Formula & Space group & System & Method & Remark & Result \\
\hline
CsSbO(OH)4 & P-1, No. 2 & - & r2SCAN & - & Fröhlich polaron constant α of conduction electrons 3.23; stabilisation energy of the electron polaron 132 meV; electron polaron effective mass 0.98 m_e; hole Fröhlich coupling constant 16.8; mean LO phonon frequency ω_LO 39 meV \\
CsAgO & I4/mmm, No. 139 & - & r2SCAN+rVV10 & - & rms atomic displacement of cesium per Cartesian direction at 298 K 0.145 angstrom; rms atomic displacement of silver per Cartesian direction at 298 K 0.138 angstrom; rms atomic displacement of oxygen per Cartesian direction at 298 K 0.148 angstrom \\
K2MgZr2Se6 & C2/m, No. 12 & temp. 300 K & r2SCAN+rVV10 & - & median speed of heat-carrying phonons along the lowest-κ direction 1.2 km s⁻¹; median lifetime of heat-carrying phonons along the direction of lowest thermal conductivity 7.3 ps \\
ScAlF6 & Fm-3m, No. 225 & electron transport & r2SCAN with spin–orbit coupling & The electrons are so heavy that they may hop rather than move in bands, which the calculation assumes & 600 K Seebeck coefficient when doped to 1e+18 carriers per cubic centimeter -912 μV K⁻¹; 600 K Seebeck coefficient when doped to 1e+19 carriers per cubic centimeter -713 μV K⁻¹; 600 K Seebeck coefficient when doped to 1e+20 carriers per cubic centimeter -515 μV K⁻¹; 600 K Seebeck coefficient when doped to 1e+21 carriers per cubic centimeter -316 μV K⁻¹ \\
arsenopyrite-type RuSbTe & P21/c & - & HSE06 with spin–orbit coupling & - & intrinsic σ/τ along the most conductive axis at 600 K 0.00040 ×10¹⁸ per Ω m s; intrinsic σ/τ along the most conductive axis at 900 K 0.022 ×10¹⁸ per Ω m s; relaxation-time-normalized conductivity at 600 K (undoped, second-highest principal value) 0.00038 ×10¹⁸ per Ω m s; relaxation-time-normalized conductivity at 900 K (undoped, second-highest principal value) 0.021 ×10¹⁸ per Ω m s; undoped electrical conductivity normalised by relaxation time τ (third principal axis, 600 K) 0.00034 ×10¹⁸ per Ω m s; undoped electrical conductivity normalised by relaxation time τ (third principal axis, 900 K) 0.019 ×10¹⁸ per Ω m s \\
Ba2DyNbO6 & Fm-3m & holes & HSE06 & - & 900 K Seebeck coefficient when doped to 1e+18 carriers per cubic centimeter 852 μV K⁻¹; 900 K Seebeck coefficient when doped to 1e+19 carriers per cubic centimeter 654 μV K⁻¹; 900 K Seebeck coefficient when doped to 1e+20 carriers per cubic centimeter 456 μV K⁻¹; 900 K Seebeck coefficient when doped to 1e+21 carriers per cubic centimeter 258 μV K⁻¹ \\
LaO2 & P-1, No. 2 & temp. 300 K & r2SCAN & - & grain-interior phonon thermal conductivity parallel to a at 100 nm grain size 3.0 W m⁻¹ K⁻¹; intragranular κ_lat along the b axis (grain size 100 nm) 2.2 W m⁻¹ K⁻¹; κ_L ∥ c (within one 100 nm grain) 2.3 W m⁻¹ K⁻¹ \\
ordered ZnSnSb0.5As1.5 & C2, No. 5 & - & HSE06 with spin–orbit coupling & - & intrinsic σ/τ along the most conductive axis at room temperature 0.00011 ×10¹⁸ per Ω m s; intrinsic σ/τ along the most conductive axis at 600 K 0.027 ×10¹⁸ per Ω m s; intrinsic σ/τ along the most conductive axis at 900 K 0.22 ×10¹⁸ per Ω m s; relaxation-time-normalized conductivity at room temperature (undoped, second-highest principal value) 7.8e-05 ×10¹⁸ per Ω m s; relaxation-time-normalized conductivity at 600 K (undoped, second-highest principal value) 0.022 ×10¹⁸ per Ω m s; relaxation-time-normalized conductivity at 900 K (undoped, second-highest principal value) 0.18 ×10¹⁸ per Ω m s \\